Simulation summary

compound; space group; case; functional; result
Al2Cu; P-3m1; (0001) surface, 6.2 Å film; DFT (PBE); "mean nearest-neighbour distance 2.688 angstrom; film thickness (nucleus to nucleus) 4.238 angstrom; closest atom–atom distance 2.688 angstrom"
skippenite (Bi2Se2Te); R-3m, no. 166; 2D slab, 1-layer slab; PBE+D3(BJ); "mean nearest-neighbour distance 2.943 angstrom; z_max − z_min of the atomic positions 7.319 angstrom; a-axis length 4.205 angstrom"
trigonal YScInN3 (11-20) surface; P3m1, no. 156; 6.7-Å-thick slab; DFT (PBE); "mean nearest-neighbour distance 2.148 angstrom; film thickness (nucleus to nucleus) 5.145 angstrom; closest atom–atom distance 2.058 angstrom"
orthorhombic SrPtIn2 (001) surface; Cmcm, no. 63; 15.7-Å-thick slab; DFT (PBEsol); "mean nearest-neighbour distance 2.837 angstrom; film thickness (nucleus to nucleus) 14.79 angstrom; closest atom–atom distance 2.747 angstrom"
orthorhombic RuNiGe2 (100) surface; Pmn21, no. 31; 4.7-Å-thick slab; DFT (PBEsol); "mean nearest-neighbour distance 2.368 angstrom; film thickness (nucleus to nucleus) 3.114 angstrom; closest atom–atom distance 2.341 angstrom"
anti-CdI2-type silver subfluoride (11-20) surface; -; 6.1-Å-thick slab; DFT (PBE); "mean nearest-neighbour distance 2.452 angstrom; film thickness (nucleus to nucleus) 4.574 angstrom; closest atom–atom distance 2.445 angstrom"
L10 NiFe; P4/mmm; (101) surface, 12.3 Å film; DFT (PBE); "mean nearest-neighbour distance 2.486 angstrom; film thickness (nucleus to nucleus) 10.24 angstrom; closest atom–atom distance 2.475 angstrom"
trigonal ZnSiN2 (zinc silicon nitride); P3m1, no. 156; (11-20) facet, 7.6-Å-thick slab; DFT (PBEsol); "mean nearest-neighbour distance 1.764 angstrom; film thickness (nucleus to nucleus) 6.668 angstrom; closest atom–atom distance 1.637 angstrom"
orthorhombic SbVTe4 (100) surface; Pmn21, no. 31; 3.6-Å-thick slab; DFT (PBEsol); "mean nearest-neighbour distance 2.531 angstrom; film thickness (nucleus to nucleus) 5.722 angstrom; closest atom–atom distance 2.459 angstrom"
CuMgS2; C2/m; (100) surface, 6.7 Å film; DFT (PBEsol); "mean nearest-neighbour distance 2.354 angstrom; film thickness (nucleus to nucleus) 5.280 angstrom; closest atom–atom distance 2.296 angstrom"
orthorhombic TiVSi4 (010) surface; Amm2, no. 38; 6.9-Å-thick slab; DFT (PBEsol); "mean nearest-neighbour distance 2.446 angstrom; film thickness (nucleus to nucleus) 5.581 angstrom; closest atom–atom distance 2.384 angstrom"
tetragonal NbS2 (niobium disulfide); P42/mnm, no. 136; (100) facet, 6.0-Å-thick slab; DFT (PBEsol); "mean nearest-neighbour distance 2.442 angstrom; film thickness (nucleus to nucleus) 2.993 angstrom; closest atom–atom distance 2.442 angstrom"
orthorhombic InI (indium(I) iodide); Cmcm, no. 63; (010) facet, 18.7-Å-thick slab; DFT (PBEsol); "mean nearest-neighbour distance 3.197 angstrom; film thickness (nucleus to nucleus) 16.11 angstrom; closest atom–atom distance 3.168 angstrom"
bcc iron (001) surface; -; 11.3-Å-thick slab; DFT (PBE); "mean nearest-neighbour distance 2.448 angstrom; film thickness (nucleus to nucleus) 9.983 angstrom; closest atom–atom distance 2.439 angstrom"
WMoTe2Se2; -; 2D slab; DFT (PBEsol); "mean nearest-neighbour distance 2.598 angstrom; z_max − z_min of the atomic positions 3.725 angstrom; a-axis length 3.286 angstrom; length of lattice vector b 6.223 angstrom; average distance from Te to its 3 nearest neighbors 2.810 angstrom; average distance from Se to its 3 nearest neighbors 2.503 angstrom"
WRuO4; Cmmm; (100) surface, 6.8 Å film; DFT (PBEsol); "mean nearest-neighbour distance 1.893 angstrom; film thickness (nucleus to nucleus) 6.684 angstrom; closest atom–atom distance 1.791 angstrom"